First-principles data

Compound; Symmetry; Case; Method; Remark; Calculated minimum direct band gap [eV]
RuO4; C2/c; +0.75% uniaxial strain along [100]; rev-vdW-DF2; -; 2.397
In3GaN4; P3m1; -; r²SCAN+rVV10; -; 0.245
In₂GaN₃; P4̄m2, #115; -; LDA; doubtful: the gap is so narrow that the bands may be crossed or inverted; 0.040
Al3PAs2; I-4m2; on the lattice of Ga3PAs2; PBEsol; -; 1.693